Simulation summary

Calculations on NbAlCo4 (#216) with DFT-HSE06 yield a calculated bandgap energy of 0.00 eV. Calculations on ordered Sr0.5Ca0.5S (#166) with HSE06+BSE yield a refractive index at λ = 589 nm from the Bethe–Salpeter equation of 2.385.